Calculated properties

At the r2SCAN+rVV10 level, a surface Mo atom (bonded to 2 O and 10 Mo, and to Cl of the adsorbate; 1.2 Å below the adsorbate-free surface's top heavy atom) beside intact adsorbed HfCl4 on Mo(110)-(2×1)-O (θ = 1/2, 3-fold hollow sites) (coverage 0.89 × 10¹⁴ cm⁻²) (remark: at best metastable, as a reacted form is lower) shows a minimum bond distance r_min(Mo–O) of 2.05 Å, a longest Mo-O bond distance of 2.14 Å, a smallest bonded Mo–Mo distance of 2.57 Å, a max. Mo-Mo bond distance of 3.20 Å and a distance from surface Mo to the bonded Cl atom of the adsorbate of 2.89 Å.